{"formula": "the gas-phase dissociation AgI⁻ → Ag⁻ + I", "xc": "ωB97M-V//ωB97X-D3(BJ)", "remark": "not checked against measurements; includes a large, rough spin-orbit shift", "fragmentation energy at 0 K [eV]": 2.83}
{"formula": "H-Ge(100) surface (2×1, 1 H on each dimer atom)", "case": "etch step (*Ge)GeF3 + HF(g) + H2O(g) → *GeH + GeF4(g) + H2O(g) (HF breaking the last Ge-Ge back bond, with H2O as the proton's relay; once the site has reacted with 2 HF), 1.28 nm² supercell", "xc": "HSE06-D3(BJ)//r2SCAN+rVV10 with a ωB97M-V cluster correction", "remark": "not checked against measurements", "ΔE_ads of the co-adsorbed reactant pair (negative if favorable) [eV]": -0.90}
{"formula": "a-Ta2O5 (4.7 OH/nm²)", "case": "reaction O-H* + Hf(NMe2)4 → O-Hf(NMe2)3* + HNMe2 (Hf(NMe2)4 = tetrakis(dimethylamido)hafnium) at a full inhibitor layer of acetylacetone (enol) (bound by Hacac + OH* → C5H7O2* + H2O; 3.1 per nm²), supercell area 1.27 nm², p_gas = 10 Pa", "xc": "transition-state theory on HSE06-D3(BJ)//r2SCAN+rVV10", "remark": "not checked against measurements; from a constrained structure, not a true saddle; one patch of a glass that a learned potential made; the separated products may be too high; the slab has a lower form; with estimated vibrations", "log10 of the site-normalized net reaction rate in s⁻¹ at 150 °C, with competing channels neglected": -6.0, "log10 of the site-normalized net reaction rate in s⁻¹ at 250 °C, with competing channels neglected": -6.2, "log10 of the site-normalized net reaction rate in s⁻¹ at 350 °C, with competing channels neglected": -6.3}
{"formula": "MoCl5 adsorbed on Mo(110) with a precoverage of 5.3 NH nm⁻²", "case": "1.12 nm² surface supercell", "xc": "rev-vdW-DF2", "remark": "the layer rearranges into a higher form than its reference, and a lower one may exist; an adsorbed state may be short-lived; it may split as it lands", "net charge of the adsorbed species by Bader analysis [e]": -1.87, "adsorption-induced work function change [eV]": 1.32, "maximum harmonic vibrational wavenumber of the adsorbate [cm^-1]": 325}
{"formula": "beta-Si3N4", "sg": "P63/m", "case": "Ir on Si's site, net spin 1 μB at charge 0 and 2 μB at charge -1", "xc": "DFT-r2SCAN", "remark": "the spin is unsure; such values missed their lab check", "relaxation energy in charge state 0, from the equilibrium geometry of charge state -1 [eV]": 0.69, "Huang–Rhys factor on the q = 0 potential energy surface, starting from the q = -1 structure": 13, "effective harmonic phonon energy of the q = 0 potential energy curve in the 0/-1 configuration coordinate diagram [meV]": 41, "relaxation energy in charge state -1, from the equilibrium geometry of charge state 0 [eV]": 0.68, "Huang–Rhys factor on the q = -1 potential energy surface, starting from the q = 0 structure": 14, "effective harmonic phonon energy of the q = -1 potential energy curve in the 0/-1 configuration coordinate diagram [meV]": 39}
{"formula": "isolated neutral Fe–In atom pair", "case": "energy: CM frame, scattering: classical, potential: repulsive part, state: lowest found", "xc": "scalar-relativistic MP2", "remark": "not checked against measurements; less sure, as one determinant describes the pair poorly; far from CCSD(T), as second order isn't enough", "diffusion cross section at 100 eV [Å²]": 4.39, "diffusion cross section at 300 eV [Å²]": 2.71}
{"formula": "gaseous Ge(OEt)3", "case": "name: triethoxogermanium", "xc": "ωB97M-V without VV10//ωB97X-D3(BJ)", "permanent electric dipole moment [D]": 0.44}
{"formula": "gas-phase reaction SiH3(OiPr) → SiH4 + Me2CO", "xc": "transition-state theory on PBE0-D3(BJ)", "remark": "not checked against measurements", "log10(k∞/s⁻¹) at 200 °C": -17.2, "log10(k∞/s⁻¹) at 300 °C": -12.0, "log10(k∞/s⁻¹) at 400 °C": -8.3}
{"formula": "gas-phase reaction GaH2Me → GaH + CH4", "xc": "r2SCAN-D4//PBE0-D3(BJ)", "remark": "not checked against measurements", "one-step enthalpic barrier at 298 K [kJ/mol]": 245.3}
{"formula": "non-crystalline In–Ga–Zn oxide with [In]:[Ga]:[Zn] = 3:1:1", "case": "In atom (bonded to 6 O at 2.05 to 2.47 Å), sample 4, generated by quenching, no defect introduced", "xc": "r2SCAN with semicore states", "remark": "such values missed their lab check, which had only other elements; a learned potential made the glass", "¹¹⁵In NMR quadrupolar coupling parameter C_Q [MHz]": 224}
{"formula": "a free-standing (101) film of 8 cation layers cut from non-polar orthorhombic (Pbcn) ZrO2", "case": "indexed on a 5.0 × 5.6 × 5.2 Å cell, bare", "xc": "r2SCAN on r2SCAN+rVV10 geometries", "remark": "not checked against measurements; the Pbcn crystal isn't quite a minimum; the film left that phase as it relaxed, and what it became depends on the search", "surface excess energy per unit area relative to the parent crystal, averaged over both sides [J/m2]": 1.093, "relative energy with the bulk monoclinic (P21/c) phase set to zero [meV per cation]": 471.6, "magnitude of the vacuum-level step across the film [eV]": 0.01}
{"formula": "third transition state in the aqueous cleavage of the Ge-H bond of Ge(SiH3)F2-H (a cluster model of SiGe) by HF2⁻", "case": "3 further explicit waters, etchant at 1 mol/L, associative path; at this point: Ge-H breaks and H transfer", "xc": "ωB97M-V/SMD//B3LYP-D4", "WBI of the Ge–H bond to the leaving group": 0.36, "IAO-derived charge of the germanium center [e]": 1.36, "IAO partial charge of the leaving hydrogen atom [e]": -0.23}
{"formula": "TiSi2", "sg": "No. 63", "case": "bound F–vacancy pair, with the vacancy on the Si site,, lowest-energy V_Si site, F coordination: 3 Ti + 3 Si, incl. E_f(V_Si), μ_F from HF with H2 released, μ_Si from pure Si", "xc": "r2SCAN+rVV10 on rescaled r2SCAN geometries", "remark": "not checked against measurements", "energy of solution ΔE_sol (ZPE not included) [eV]": 1.49, "energy of solution corrected for zero-point vibrations using r2SCAN frequencies [eV]": 1.43}
{"formula": "CHCHCHCHCCH adsorbed on Al-terminated θ-CuAl2(001)", "xc": "rev-vdW-DF2", "net charge of the adsorbed species by Bader analysis [e]": -3.68, "work function change upon adsorption at one adsorbate per 1.46 nm² [eV]": -0.04, "maximum harmonic vibrational wavenumber of the adsorbate [cm^-1]": 3025}
{"formula": "aqueous oxidation of the Si-Si bond of SiH(OSiH3)(SiH3)-SiH3 (a cluster model of silicon's native oxide) by peracetic acid", "case": "stepwise oxidation mechanism, 3 additional explicit waters, etchant concentration 1 mol/L", "xc": "LC-ωPBE-D3(BJ)/SMD//B3LYP-D4", "remark": "this method missed its lab check", "complexation free energy at 25 °C (reactant complex minus separated reactants) [kJ/mol]": 24.1, "ΔG‡(TS1) relative to separated reactants (Si–O formation + 2 H transfers, 25 °C) [kJ/mol]": 65.7, "free energy of the adduct intermediate relative to the isolated reactants at 25 °C [kJ/mol]": 59.9, "free energy of the second transition state (formation of the Si-O bond with cleavage of the Si-Si and O-O bonds) with respect to the isolated reactants at 25 °C [kJ/mol]": 105.0, "ΔG of the product complex vs. separated reactants (25 °C) [kJ/mol]": -495.2}
{"formula": "the reaction H2O* + O* → 2 OH* on Al-terminated RuAl(100) precovered with 20.5 O per nm²", "case": "1.07 nm² cell", "xc": "rev-vdW-DF2", "remark": "not checked against measurements; the surface itself rearranges; an adsorbed state may be short-lived; the layer rearranges into a higher form than its reference, and a lower one may exist; the layer has a lower arrangement that the search missed; may include a further rebuilding of the surface", "energy of reaction with all species adsorbed separately [eV]": -2.55}
{"formula": "a-Al2O3 (7.2 OH/nm²)", "case": "bis(ethylcyclopentadienyl)ruthenium adsorbed on a full inhibitor layer of acetylacetone (enol) (bound by Hacac + OH* → C5H7O2* + H2O; 3.6 per nm²), 1.11 nm² surface unit cell", "xc": "transition-state theory on rev-vdW-DF2//r2SCAN+rVV10", "remark": "not checked against measurements; crowded by its periodic images; one patch of a glass that a learned potential made; the slab has a lower form; with estimated vibrations", "Arrhenius E_des for intact molecular desorption at 250 °C [eV]": 0.55, "log10 of the rate constant for non-dissociative desorption in s⁻¹ at 150 °C": 11.7, "log10 of the rate constant for non-dissociative desorption in s⁻¹ at 250 °C": 13.0}
{"formula": "amorphous In-Ga oxide (In:Ga = 3:1)", "case": "In atom (bonded to 6 O; 3.47 Å from the defect) at interstitial H (charge -1; as H on metal; nearest metals Ga at 1.7 Å, In at 1.7 Å, Ga at 2.6 Å, In at 2.9 Å and In at 3.4 Å)", "xc": "DFT-r2SCAN", "remark": "not checked against measurements; a learned potential made the glass; usually not the lowest form at this charge; includes a lasting rearrangement of the glass; without the cell's charged background, about 0.2 eV higher per unit of positive charge; with the core hole its sign may differ", "In 1s binding energy shift without final-state effects, relative to the In average in the defect-free film [eV]": 0.13, "In 1s BE shift (initial state only, same atom, defective minus pristine) [eV]": 0.00}
{"formula": "H⁻ formation from gaseous GeH2Cl2 by electron-induced ion-pair dissociation, leaving GeHCl2⁺", "xc": "PBE0-D3(BJ)//ωB97X-D3(BJ)", "remark": "not checked against measurements", "thermochemical threshold Eth(0 K) [eV]": 10.89}
{"formula": "the reaction SiH3I* → SiH2I* + H* on Ru/Si-terminated CsCl-type RuSi(110)", "xc": "RPBE//rev-vdW-DF2", "remark": "it probably has a faster way to split", "transition-state energy referenced to the vapour-phase reactant [eV]": -0.58}
{"formula": "H scission step SiHOC(CH3)(CHC(CH3)(O))* → SiOC(CH3)(CHC(CH3)(O))* + H* on the Si termination of NiSi2(111)", "xc": "rev-vdW-DF2", "length of the breaking Si-H bond in the transition state [Å]": 2.07, "imaginary frequency of the transition state (magnitude, rigid slab) [cm^-1]": 326, "Bader charge on the adsorbate in the transition state (net) [e]": -1.63, "ZPVE correction to the forward barrier height [eV]": -0.09}
{"formula": "HF-mediated Ga–P bond scission in the GaP model cluster Ga(OH)2(H2O)-PH2 in water", "case": "3 additional explicit H₂O, etchant at 1 mol L⁻¹, path starting with binding of the new group at the metal center", "xc": "DLPNO-CCSD(T)/CBS//B3LYP-D4 plus ωB97M-V/SMD solvation", "remark": "this method missed its lab check; the change with temperature is unreliable; the metal has fewer neighbors than in many solids, so may react far more easily than its film; the metal may hold too few waters; ωB97M-V's barriers on metals are below measured ones", "common logarithm of the transition-state theory (TST) rate per bond per second in 1 molar etchant at 80 °C": 1.2}
{"formula": "amorphous phase of InGaZnO4 (3 K/ps quench)", "case": "O atom (bonded to 1 In and 2 Ga; 3.56 Å from the defect) at an O vacancy holding one H (charge -1; as H on metal; the missing O was bonded to 1 In, 1 Ga and 2 Zn; nearest metals Zn at 1.6 Å, Zn at 1.9 Å, Ga at 2.2 Å, In at 2.6 Å and Ga at 3.0 Å)", "xc": "DFT-r2SCAN", "remark": "not checked against measurements; a learned potential made the glass; metals trap two of the electrons, and in HSE06 such forms are almost never as stable as charge +1; without the cell's charged background, about 0.2 eV higher per unit of positive charge; with the core hole its sign may differ", "O 1s binding energy shift without final-state effects, relative to the O average in the defect-free film [eV]": 0.09, "O 1s BE shift (initial state only, same atom, defective minus pristine) [eV]": -0.16}
{"formula": "adsorbed CH2C(O)CH2O on Cu(111)", "xc": "r2SCAN+rVV10//rev-vdW-DF2", "remark": "the same calculation in rev-vdW-DF2 missed its lab check", "formation energy (gas-phase references: CH4, H2O, H2) [eV]": 3.98}
{"formula": "Ru", "sg": "Fm-3m", "case": "Ag on Ru's site at the intrinsic stacking fault on (111), relative to its site in the bulk", "xc": "PBEsol on rescaled r2SCAN geometries (VASP)", "remark": "not checked against measurements; the reference site may not be converged", "E_site at d = 1.1 Å from the fault center (hexagonal layer) [eV]": 0.585, "site energy ΔE in a cubic (ABC) stacking environment, 3.2 Å from the central plane of the planar defect [eV]": 0.117, "site energy ΔE in a cubic (ABC) stacking environment, 5.4 Å from the central plane of the planar defect [eV]": -0.081}
{"formula": "fluorinated β-Ga2O3(010) with 11.6 F/nm²", "case": "ligand transfer F* + Al(CH3)3 → CH3* + AlF(CH3)2, which hands CH3 to a top Ga atom (originally bonded to 3 F and 2 O; already with 2 CH3 in place of as many F; already 2.8 Å from its original site), surface unit cell of 1.37 nm²", "xc": "rev-vdW-DF2//r2SCAN+rVV10", "remark": "r2SCAN+rVV10 missed its lab check on barriers; a barrierless path may exist; a higher saddle may lie on the way; a lower path may exist; a surface atom is also pulled from its site; other bonds change too; the surface is metastable, as it has a lower form", "overall activation barrier including product desorption (maximum energy increase from any state to a subsequent one) [eV]": 0.93}
{"formula": "wurtzite ZnO", "sg": "No. 186", "case": "magnesium-for-zinc substitution (MgZn), charge 0, C3v symmetry, local vibrational mode: the 2nd highest of 2, in a phonon gap", "xc": "PBEsol at r2SCAN's lattice", "remark": "its lab check passed, but had no case like this", "harmonic wavenumber [cm^-1]": 298}
{"formula": "non-crystalline In–Ga–Zn oxide with [In]:[Ga]:[Zn] = 1:1:2", "case": "Ga atom (bonded to 4 O; 2.93 Å from the defect) at an O vacancy holding one H (charge +1; as H on metal; the missing O was bonded to 1 In, 1 Ga and 2 Zn; nearest metals Zn at 1.9 Å, Zn at 1.9 Å, In at 2.3 Å, Ga at 2.9 Å and Ga at 3.6 Å)", "xc": "LAK on r2SCAN geometries", "remark": "such values missed their lab check; a learned potential made the glass", "⁷¹Ga QCC (C_Q) [MHz]": 32.0}
{"formula": "SiH2F(ads) → SiH2(ads) + F(ads) on Si-terminated RhSi(011) (MnP type, axes b < a < c)", "xc": "r2SCAN+rVV10//rev-vdW-DF2", "remark": "not checked against measurements", "energy of reaction with all species adsorbed separately [eV]": -0.22}
{"formula": "gas-phase reaction CH2C(OH)CHCO → CH2C(O)CHCO + H", "xc": "CCSD(T)//PBE0-D3(BJ)", "remark": "not checked against measurements", "enthalpy change for the reaction at 298 K [kJ/mol]": 342.3}
{"formula": "5-layer stack of BN in Ab Bc Cb Bc Cb stacking", "case": "stacking written from the bottom layer up, anion sites capitalized", "xc": "rev-vdW-DF2 with spin-orbit coupling", "remark": "not checked against measurements", "vacuum-aligned VBM at K (upper-side vacuum) [eV]": -5.900, "VBM weight on layer 1 from the bottom [%]": 100, "VBM weight on layer 2 from the bottom [%]": 0.00, "VBM weight on layer 3 from the bottom [%]": 0.00, "VBM weight on layer 4 from the bottom [%]": 0.00, "VBM weight on layer 5 from the bottom [%]": 0.00}
{"formula": "non-crystalline In–Ga–Zn oxide with [In]:[Ga]:[Zn] = 1:3:2", "case": "nearest metal to an H on metal at an O vacancy holding one H (charge +1)", "xc": "HSE06 on r2SCAN geometries", "remark": "such values missed their lab check; a learned potential made the glass", "mean absolute ⁷¹Ga NQCC (C_Q) across 14 sites where that atom is Ga [MHz]": 18.9, "smallest magnitude of the ⁷¹Ga quadrupole coupling constant C_Q over 14 sites where the metal is Ga [MHz]": 8.6, "⁷¹Ga nuclear quadrupole coupling constant C_Q (largest absolute value, 14 sites with Ga in that position) [MHz]": 27.9, "standard deviation (1σ) of the magnitude of the ⁷¹Ga quadrupolar coupling constant C_Q over 14 sites where that atom is Ga [MHz]": 5.4, "size of the quadrupole coupling C_Q of ⁷¹Ga (mean over the 10 sites where it's bonded to 3 O and 1 H) [MHz]": 18.8, "size of the quadrupole coupling C_Q of ⁷¹Ga (mean over the 4 sites where it's bonded to 4 O and 1 H) [MHz]": 19.2}